Computed values

We ran DD-r2SCAN on a substitutional Ti impurity at the Hf site (Ti_Hf) in ordered Hf0.5Zr0.5O2 [Pc] (overall spin moment 1 μB when the defect charge is +1, 0 μB when it is 0) (remark: the same atoms are lower as another defect) and found that its mass-weighted displacement ΔQ between the charge states (+1/0) is 3.12 amu^½ Å and its largest displacement of an atom between the charge states (+1/0) is 0.21 Å.
When a substitutional Re impurity at the Hf site (Re_Hf) in monoclinic hafnium(IV) oxide [P2_1/c] (charge +2, spin 1/2, about C1 symmetry, nucleus: Hf with 7 O at 2.02 to 2.26 Å, 3.33 Å from the atom with the most spin) is calculated with r2SCAN on HSE06 geometries (remark: hardly checked against measurements for such a metal; the isotropic part lacks core polarization), the isotropic ¹⁷⁷Hf hyperfine coupling a is 9.26 MHz and the axial ¹⁷⁷Hf hyperfine coupling b (A∥ = a + 2b) is 0.65 MHz.
We ran r2SCAN on HSE06 geometries on Ag on Al's site in wurtzite AlN [P63mc] (charge +1, spin 3/2, about C3v symmetry, nucleus: N with 3 Al at 1.88 to 1.90 Å and 1 Ag at 2.12 Å, 2.12 Å from the atom with the most spin, mean of 3 alike) and found that its quadrupole coupling eQVzz/h of ¹⁴N is 3.99 MHz and its net spin on the atom (in its Voronoi cell) is 0.494 electrons.
When the etch step (*Ge)2(*GeH)GeCl + HCl(g) → (*Ge)(*GeH)GeCl2 + *GeH (HCl breaking the Ge-Ge back bond) on (2×1)-reconstructed Ge(100) surface with each dimer atom capped by a single H (periodic slab with a lateral area of 1.28 nm²) is calculated with transition-state theory on r2SCAN+rVV10 (remark: this method missed its lab check on barriers), the log10 of the rate of crossing the barrier in s⁻¹ (from the gas at 1 Torr, per free site, 25 °C) is -17.3, the log10 of the rate of crossing the barrier in s⁻¹ (from the gas at 1 Torr, per free site, 250 °C) is -8.6, the log10 of the rate of crossing the barrier in s⁻¹ (from the gas at 1 Torr, per free site, 600 °C) is -3.9, the log10 of the rate constant of crossing the barrier in s⁻¹ (from the adsorbed state, 25 °C) is -12.4, the log10 of the rate constant of crossing the barrier in s⁻¹ (from the adsorbed state, 250 °C) is -1.8 and the log10 of the rate constant of crossing the barrier in s⁻¹ (from the adsorbed state, 600 °C) is 3.8.
When the loss of one H atom from adsorbed CCNH to the Pt(111) surface, leaving CCN* and H* is calculated with RPBE//rev-vdW-DF2, the activation barrier from the adsorbed reactant is 1.15 eV.
We ran r2SCAN on r2SCAN+rVV10 geometries on a C atom (in C8H24N4Ta; bonded to 3 H and N; one of 8 alike) of reacted Ta(NMe2)5 (split into C8H24FN4Ta (with F from the slab, with no bond to the surface) and C2H6N (on Si)) on (2×1)-reconstructed Si(100) surface with each dimer atom capped by one F (coverage = 0.85/nm2) (remark: other products may be lower) and found that its Bader charge of C (ground state) is 0.36 e, its Bader charge of C (with the core hole, counting its charge) is -0.74 e, its adsorbate's gain of Bader electrons with the core hole (which overstates the charge transfer) is 0.11 and its range of the initial-state C 1s shifts over the like atoms (highest less lowest) is 0.56 eV.
When heavily sulfur-doped BAs (F-43m, 2.3×10²¹ dopant atoms/cm³ on 6.25% of the arsenic sites) (neutral dopants on a regular lattice, r2SCAN cell of the dopant-free crystal, SOC off) is calculated with HSE06 on r2SCAN geometries (remark: not checked against measurements), the Fermi level above the conduction band edge (undoped host with as many electrons in rigid bands) is 0.450 eV and the density of states at the Fermi level (undoped host with as many electrons in rigid bands) is 9.2e+21 per eV per cm³.
We ran PBEsol ΔSCF on r2SCAN+rVV10 geometries on a surface Ti atom (bonded to 5 N, and to Si of the adsorbate; 0.1 Å below the adsorbate-free surface's top heavy atom; one of 2 alike) beside the adsorbed product of the step SiCl3* → SiCl2* + Cl* (earlier: Si2Cl6 dissociates at its bond to SiCl3; SiCl3 = trichlorosilyl) on bare TiN(100) (coverage 0.86 per nm²) (remark: its lab check passed, but had no case like this; the program warned about the relaxation's electronic state; the product may have lower forms) and found that its core-level Ti 2p3/2 binding-energy shift (relative to the substrate's own line) is -0.12 eV.
We ran r2SCAN on HSE06 geometries on an Al–B defect pair (Al_Mg–B_Mg) in rock-salt magnesium monoxide (charge +1, spin 1/2, about Cs symmetry, nucleus: O with 1 Al at 1.91 Å and 4 Mg at 1.99 to 2.17 Å, 2.76 Å from the atom with the most spin, mean of 2 alike) (remark: the sign means little, as η is near 1) and found that its quadrupole coupling eQVzz/h of ¹⁷O is -2.52 MHz.
We ran r²SCAN on an O atom (bonded to 3 In and 1 Zn; 3.10 Å from the defect) at an O vacancy with one H 2.5 Å away (charge -1; as H on metal; the missing O was bonded to 4 In; the metals nearest to the vacant site are In at 1.6 Å, In at 1.9 Å, In at 2.4 Å, In at 2.6 Å and Zn at 3.6 Å) in non-crystalline In-Zn oxide of metal composition In:Zn = 2:1 (remark: not checked against measurements; a learned potential made the glass; it may ionize in a larger cell; metals trap two of the electrons, and in HSE06 such forms are almost never as stable as charge +1; without the cell's charged background, about 0.2 eV higher per unit of positive charge; with the core hole its sign may differ) and found that its initial-state O 1s binding-energy shift (relative to its element's mean in the defect-free film) is -0.42 eV and its initial-state O 1s binding-energy shift (relative to the same atom without the defect) is -0.12 eV.
We ran optB88-vdW//rev-vdW-DF2 on the reaction Rh(CH2CHCHCH2)(Cp)* → Rh(CH2CHCCH2)(Cp)* + H* on Rh(111) (remark: the same calculation in rev-vdW-DF2 missed its lab check; an adsorbate's ring lies on the surface, and has nearly left its metal) and found that its activation barrier from the adsorbed reactant is 0.76 eV.
We ran DD-PBE0 on HSE06 geometries on F on O's site next to a vacancy of O in HfSiO4 [I41/amd] (charge 0, spin 1/2, about Cs symmetry, nucleus: O with 1 Si at 1.69 Å and 2 Hf at 2.11 to 2.25 Å, 1.69 Å from the atom with the most spin, mean of 2 alike) (remark: this charge is never the stable one) and found that its isotropic ¹⁷O hyperfine coupling a is -3.13 MHz, its axial ¹⁷O hyperfine coupling b (A∥ = a + 2b) is -3.55 MHz, its quadrupole coupling eQVzz/h of ¹⁷O is -3.33 MHz and its net spin on the atom (in its Voronoi cell) is 0.024 electrons.
We ran PBEsol on HSE06 geometries on a N–Si defect pair (N_O–Si_Al) in theta-aluminum(III) oxide (charge +1, spin 1/2, on the Al site with 4 O at a mean 1.77 Å and the O site with 3 Al at a mean 1.79 Å, about C1 symmetry, nucleus: O with 3 Al at 1.76 to 1.86 Å, 2.89 Å from the atom with the most spin) and found that its isotropic ¹⁷O hyperfine coupling a is -1.12 MHz, its axial ¹⁷O hyperfine coupling b (A∥ = a + 2b) is -5.14 MHz, its quadrupole coupling eQVzz/h of ¹⁷O is 3.33 MHz and its net spin on the atom (in its Voronoi cell) is 0.030 electrons.
When a substitutional Sc impurity at the Si site (Sc_Si) in hexagonal dipalladium silicide [P-62m] (lowest-energy inequivalent site, rich limits bounded by the elemental phases or spontaneous vacancy formation, competing compounds not considered) is calculated with RPBE on r2SCAN geometries (remark: not checked against measurements), the solution energy (Pd-rich, Sc from bulk Sc) is -2.26 eV and the solution energy (Si-rich, Sc from bulk Sc) is -0.28 eV.
When randomly distributed substitutional Cu on Mo sites in cubic molybdenum [Im-3m] (c = 6.0/100 per lattice site) is calculated with LDA on PBEsol geometries, the density of states at the Fermi level is 0.62 states/(eV atom).
When the transition state of the gas-phase silylation Pt(CH3)2(cod) + Si2Cl6 → Pt(SiCl3)(CH3)(cod) + SiCl3CH3 (singlet path, step 2 of 2; cod: 1,5-cyclooctadiene) is calculated with ωB97X-D3(BJ), the magnitude of the imaginary frequency is 22 cm-1, the Pt-Si distance (additional bond between the two reactants) is 2.41 Å, the Pt-Si Mayer bond order (additional bond between the two reactants) is 0.60, the C-Si distance (additional bond between the two reactants) is 2.75 Å, the C-Si Mayer bond order (additional bond between the two reactants) is 0.14 and the total Hirshfeld charge on the first reactant's atoms is 0.31 e.